## alpha-aluminium oxide, C interstitial defect (C_i), defects of charge +4, no scattering by free electrons or holes, mean over crystal directions
r2SCAN + T-matrix and Boltzmann transport results
remark: this method missed its lab check on dopants that give free carriers; the defect's scattering is probably a little low
lattice thermal conductivity at 300 K for a defect concentration of 1 × 10¹⁷ cm⁻³: 39.5 W m⁻¹ K⁻¹
lattice component of the thermal conductivity at 300 K with 1 × 10¹⁸ defects per cm³: 39.3 W m⁻¹ K⁻¹
lattice thermal conductivity at 300 K for a defect concentration of 1 × 10¹⁹ cm⁻³: 37.7 W m⁻¹ K⁻¹
κph (T = 300 K, N_def = 1 × 10²⁰ cm⁻³): 29.1 W m⁻¹ K⁻¹
lattice thermal conductivity at 300 K for a defect concentration of 1 × 10²¹ cm⁻³: 15.7 W m⁻¹ K⁻¹

## clean (0001) surface of ruthenium, N atom (in C10H24N3W; bonded to C and W, and to Ru of the surface; one of 2 alike) of reacted W(NtBu)2(NMe2)2 (split into C10H24N3W (on Ru) and C2H6N (on Ru)), θ = 0.63 nm⁻²
r2SCAN ΔSCF on r2SCAN+rVV10 geometries results
remark: not checked against measurements; other products may be lower
core-level N 1s binding-energy shift (relative to N bonded to C and W in gaseous W(NtBu)2(NMe2)2, after adding the adsorbate-free surface's work function): -0.04 eV
initial-state part of the N 1s shift (relative to N bonded to C and W in gaseous W(NtBu)2(NMe2)2, after adding the adsorbate-free surface's work function): 2.17 eV
final-state (screening) part of the N 1s shift (relative to N bonded to C and W in gaseous W(NtBu)2(NMe2)2, after adding the adsorbate-free surface's work function): -2.21 eV

## interfacial Si at coincident Mo(110)/Ru(0001), substituting on the most compressed Mo site, one solute atom per 1.05 nm², matched at 15:16 surface cells, rotated by 24.7°, Ru strained by 3% and 0.9%
r2SCAN results
remark: not checked against measurements; an idealized interface, with no sites tried inside the Ru
segregation energy from substitutional solution in bulk molybdenum (negative when the solute is bound): -0.32 eV

## (0001) face of SiC (4H polytype) in which every outermost silicon atom carries one hydrogen atom, C atom (in CHF2; bonded to H and 2 F, and to Si of the surface) of reacted CF2 (turned into CHF2 (with H from the slab, on Si)), θ = 1.02 nm⁻²
HSE06 ΔSCF on r2SCAN+rVV10 geometries results
remark: other products may be lower
C 1s core-level binding energy (CLBE, from the surface's pre-adsorption vacuum level, aligned to one measured peak): 293.53 eV
C 1s BE shift from the substrate signal: 5.50 eV

## wurtzite Al0.75Sc0.25N with 2.08% Mg and 2.08% Zr on the cation sublattice, relaxed lattice parameters and positions (zero stress), one Al34Sc12ZrMgN48 SQS, no configurational averaging
r2SCAN+rVV10 results
ECN of Al: 4.0
mean bond length around Al: 1.902 Å
ECN of Sc: 4.0
mean bond length around Sc: 2.076 Å
ECN of Mg: 4.0
mean bond length around Mg: 2.052 Å

## Al_Mo in free-standing monolayer 2H-MoSe2
dielectric-dependent range-separated hybrid r2SCAN results
remark: such values missed their lab check
ε(+/0) − Ev: 0.23 eV
Ec − ε(+/0): 2.21 eV
vacuum-referenced (+1/0) charge transition level: -5.76 eV
ε(0/-) − Ev: 1.37 eV
Ec − ε(0/-): 1.06 eV
vacuum-referenced (0/-1) charge transition level: -4.61 eV

## isolated Mo adatom on Ta(110) with 25% Co in the top layer
r2SCAN+rVV10 results
remark: this method missed its lab check on metal adatoms; the adatom is metastable, as it's lower once it enters or rearranges the surface; the slab's magnetism may be an artefact; the added element's arrangement is assumed
adsorption energy referenced to the isolated gas-phase atom (negative if bound): -5.052 eV

## amorphous-phase Ga2O3, H atom (neighbours Ga at 1.64 Å (which has 3 O), Ga at 2.05 Å (3 O); nearest O at 2.56 and 2.73 Å) at an O vacancy holding one H (charge 0; as H on metal; the missing O was bonded to 3 Ga; nearest metals Ga at 1.8 Å, Ga at 2.2 Å, Ga at 2.2 Å, Ga at 3.0 Å and Ga at 3.2 Å)
r2SCAN results
remark: not checked against measurements; a learned potential made the glass; this form is never the stable one in HSE06
A_iso(¹H): -2 MHz
smallest-magnitude eigenvalue of the ¹H hyperfine matrix: -17.2 MHz
¹H hyperfine coupling tensor principal component (intermediate in magnitude): -18.1 MHz
principal hyperfine parameter Aii of ¹H (largest in magnitude): 29.3 MHz

## interstitial Mo atom in Si-rich hydrogenated amorphous silicon nitride (a-SiN:H) containing 13 at.% H, for q = 0, averaged over cells with only the lowest-energy site of each counted
r2SCAN results
remark: the glass is a bond-switching model
total magnetization: 1 μ_B

## the Σ85 (920)[001] symmetric tilt grain boundary in fcc Cu
r2SCAN results
largest cavity radius, center to nearest nucleus: 2.05 Å

## amorphous SiO2 with 4.1 OH per nm², reaction [C6H4N3]* + Ru(EtCp)2 → EtCp* + [C6H4N3]Ru(EtCp) (Ru(EtCp)2 = bis(ethylcyclopentadienyl)ruthenium) at a full inhibitor layer of benzotriazole (bound by benzotriazole + OH* → C6H4N3* + H2O; 2.1 per nm²), less one molecule per cell,, 1.45 nm² cell
optB88-vdW//r2SCAN+rVV10 results
remark: not checked against measurements; one patch of a glass that a learned potential made; the reference layer relaxed to a lower form; the separated products may be too high; the slab has a lower form
ΔE_rxn (separated reactants → separated products): 2.55 eV

## B-substituted wurtzite Al0.67Sc0.33N (2.08% cation-site substitution), cell and ions relaxed to zero stress, one Al31Sc16BN48 SQS cell, single ferroelectric domain
r2SCAN results
remark: the same calculation in r2SCAN+rVV10 missed its lab check
piezoelectric charge constant d33: 22.3 pm/V
piezoelectric charge constant d31: -8.1 pm/V
piezoelectric charge constant d15: -2.2 pm/V
film piezoelectric modulus d33,f under substrate clamping, along c: 12.29 pm/V